DFT results

According to DD-RSH-CAM, interstitial H in Al5C3N (P63/mmc) has an ε(+1/-1) − E_v of 1.95 eV and an E_c − ε(+1/-1) of 0.62 eV.
At the HSE06 hybrid DFT level, the point defect V_Se in ScPSe3S (P-1) (crystallographic site 2i, (x, y, z) = (0.12, 0.54, 0.79)) (remark: further charges may be stable) shows an ε(+2/+1) − E_v of 0.18 eV, an E_c − ε(+2/+1) of 1.82 eV, an ε(+1/0) − E_v of 0.54 eV and an E_c − ε(+1/0) of 1.46 eV.
At the HSE06 hybrid DFT level, the point defect V_Ag in ordered AgGaTe0.5S1.5 (C2) (remark: further charges may be stable) shows an ε(0/-1) − E_v of 0.10 eV and an E_c − ε(0/-1) of 1.81 eV.
According to DD-RSH-CAM, the point defect V_Se in Sn2P2Se6 (P21/c) (atomic position 4e: 0.1, 0.19, 0.94) has an ε(+2/0) − E_v of 0.27 eV, an E_c − ε(+2/0) of 1.45 eV, an ε(0/-2) − E_v of 1.55 eV and an E_c − ε(0/-2) of 0.17 eV.
At the HSE06 hybrid DFT level, the point defect Sc_Li in LiScO2 (I41/amd) (remark: further charges may be stable) shows an ε(+2/+1) − E_v of 5.01 eV, an E_c − ε(+2/+1) of 0.74 eV, an ε(+1/0) − E_v of 5.43 eV, an E_c − ε(+1/0) of 0.33 eV, an ε(0/-1) − E_v of 5.73 eV and an E_c − ε(0/-1) of 0.02 eV.
According to HSE06 hybrid DFT, Si on Ga's site in InGa7O12 (P-1) (site 2i at 0.42 0.41 0.79) has an ε(+1/0) − E_v of 3.91 eV and an E_c − ε(+1/0) of 0.03 eV.
According to HSE06 hybrid DFT, the point defect F_O in baghdadite (Ca3ZrSi2O9) (atomic position 4e: 0.34, 0.61, 0.02) has an ε(+1/0) − E_v of 5.34 eV, an E_c − ε(+1/0) of 0.99 eV, an ε(0/-1) − E_v of 6.14 eV and an E_c − ε(0/-1) of 0.20 eV.
At the HSE06 hybrid DFT level, the point defect Mn_Si in SiSe2 (P21/c) (atomic position 4e: 0.34, 0.15, 0.72) shows an ε(+1/0) − E_v of 0.02 eV, an E_c − ε(+1/0) of 3.07 eV, an ε(0/-1) − E_v of 1.03 eV, an E_c − ε(0/-1) of 2.06 eV, an ε(-1/-2) − E_v of 2.16 eV and an E_c − ε(-1/-2) of 0.93 eV.
According to r2SCAN+rVV10 with HSE06 band edges, the point defect V_Ge in ordered GeTe0.25Se0.75 (R3m) (on the 9b lattice site at 0.16, 0.84, 0.33) (remark: Its formation energy is below zero at every Fermi level, so either the crystal takes up this defect in bulk, or a competing phase that would limit it isn't listed) has an ε(0/-1) − E_v of 0.00 eV, an E_c − ε(0/-1) of 0.36 eV, an ε(-1/-2) − E_v of 0.01 eV and an E_c − ε(-1/-2) of 0.35 eV.
At the HSE06 hybrid DFT level, the point defect H_i in In3(PO4)2 (I-43d) shows an ε(+1/-1) − E_v of 3.48 eV and an E_c − ε(+1/-1) of 1.01 eV.
At the r2SCAN meta-GGA level, the F_N–Sn_Ga complex in wurtzite GaN shows an ε(+3/+1) − E_v of 0.68 eV.
According to HSE06 hybrid DFT, the C_Si–Na_i complex in diamond cubic Si (Fd-3m) (remark: the host may rearrange around C_Si–Na_i(-1)) has an ε(+1/-1) − E_v of 0.88 eV and an E_c − ε(+1/-1) of 0.26 eV.
At the HSE06 hybrid DFT level, the point defect C_As in ordered CdSiAs0.5P1.5 (C2) shows an ε(0/-1) − E_v of 0.03 eV and an E_c − ε(0/-1) of 1.88 eV.
At the r2SCAN with HSE06 band edges level, Mo on Ti's site in anatase TiO2 (I41/amd) (remark: further charges may be stable) shows an ε(+2/+1) − E_v of 2.89 eV and an E_c − ε(+2/+1) of 0.75 eV.
At the HSE06 hybrid DFT level, the point defect La_i in La4Zr3O12 (P1) shows an ε(0/-1) − E_v of 4.84 eV, an E_c − ε(0/-1) of 0.63 eV, an ε(-1/-2) − E_v of 5.10 eV, an E_c − ε(-1/-2) of 0.37 eV, an ε(-2/-3) − E_v of 5.25 eV and an E_c − ε(-2/-3) of 0.23 eV.
At the r2SCAN with HSE06 band edges level, the point defect Mg_Al in ordered Sc0.25Al0.75N (Cm) (Wyck. 2a, frac. coords. 0.24 0 0.9) shows an ε(0/-1) − E_v of 1.10 eV and an E_c − ε(0/-1) of 3.93 eV.